Simulation summary

| compound | symmetry | system | method | result |
|---|---|---|---|---|
| V5Cr3 | P4/mmm | +2% uniaxial strain along [110] | r2SCAN | a 2.913 angstrom; c-axis length 11.73 angstrom; crystallographic density D$_x$ 6.855 g/cc; average nearest-neighbor distance 2.460 angstrom; smallest first-neighbour distance of vanadium 2.447 angstrom; maximum first-shell V–neighbour separation r$_{max}$ 3.019 angstrom |
| Te$_3$Se$_4$ | C2/m, monoclinic | - | rev-vdW-DF2 | formation energy from the elements 0.08 eV per atom |